Simulation summary

- Ba5V3O12Cl apatite: DFT (r2SCAN) F_vib including zero-point energy at 50 K 59 meV/atom, F_vib including zero-point energy at 100 K 56 meV/atom, F_vib including zero-point energy at 200 K 41 meV/atom, F_vib including zero-point energy at 298 K 18 meV/atom, F_vib including zero-point energy at 600 K -91 meV/atom, F_vib including zero-point energy at 1000 K -290 meV/atom
- TiSn7O16 (Immm), holes: r²SCAN + SOC S (300 K, doping 1e+18 cm⁻³) 550 μV K⁻¹, S (300 K, doping 1e+19 cm⁻³) 353 μV K⁻¹, S (300 K, doping 1e+20 cm⁻³) 170 μV K⁻¹, S (300 K, doping 1e+21 cm⁻³) 51 μV K⁻¹
- barium nickel phosphide (BaNi2P4) (Immm, no. 71), holes: HSE06 + SOC S (300 K, doping 1e+18 cm⁻³) 7 μV K⁻¹, S (300 K, doping 1e+19 cm⁻³) 7 μV K⁻¹, S (300 K, doping 1e+20 cm⁻³) 7 μV K⁻¹, S (300 K, doping 1e+21 cm⁻³) 6 μV K⁻¹
- strontium calcium oxide (SrCa2O3) (P-3m1, no. 164): DFT (r2SCAN) conduction band edge slope dE_c/dT at 300 K with fixed lattice parameters -0.07 meV/K, zero-point renormalization of the conduction band minimum at fixed lattice parameters -139 meV, conduction band edge shift at 300 K (fixed lattice) -141 meV